Computed values

| Formula | Space group | System | Theory | Remark | Result |
|---|---|---|---|---|---|
| cubic AcP | Fm$\bar{3}$m | - | r2SCAN meta-GGA | - | magnetic moment 0.0 Bohr magnetons per atom |
| cubic MgRhIn$_2$ | Fm$\bar{3}$m | (311) slab, another termination | r2SCAN meta-GGA | perhaps lowered by a distortion | γ$_{surf}$ 0.6 J/m² |